DFT results

Compound; Space group; Case; Functional; Isotopic shift Δν in the harmonic approximation (³⁰Si relative to ²⁸Si at a site 1.65 Å from the F of the defect) [1/cm]
diamond cubic Si; Fd-3m; Ga on Si's site next to interstitial F, charge 0, C1 symmetry, local vibrational mode: the only one, mainly a stretch of Si-F; r²SCAN; -7.9